{"formula": "TaN", "sg": "#187", "case": "Ni impurity, chemical potentials bounded by the elemental phases or spontaneous vacancy formation, competing compounds not considered", "xc": "optB86b-vdW on r2SCAN geometries", "remark": "the same calculation in r2SCAN missed its lab check; may not be converged with the cell's size; this route is in doubt", "equilibrium activation energy Q for diffusion via N vacancies in the Ta-rich limit, measured from its lowest-energy site [eV]": 5.98, "equilibrium activation energy for diffusion by the N vacancy mechanism, relative to its most stable site (N-rich limit) [eV]": 13.99}